DFT results

## NaLi3H4 in P4/mmm, temperature: 600, bands: hse06, doping: 20
r2SCAN's bands fitted to HSE06's (with spin-orbit coupling) results
band gap E_g used in the calculation (HSE06 including spin–orbit interaction, overlap counted as negative): 4.20 eV

## cubic perovskite TlCaF₃
r2SCAN, of the electrons alone, at long wavelengths results
index of refraction (n): 1.671
birefringence: 0.000